Simulation summary

| compound | system | theory | remark | activation barrier from the adsorbed reactant [eV] | reverse activation barrier from the separately adsorbed products [eV] | energy of the transition state relative to the gas-phase reactant [eV] |
|---|---|---|---|---|---|---|
| the reaction Si2H6* → 2 SiH3* on Si-terminated Mo3Si(110) precovered with 8.9 Si per nm² | 1.35 nm² cell | rev-vdW-DF2 | this method missed its lab check on clean surfaces' barriers | 0.76 | 1.89 | 0.30 |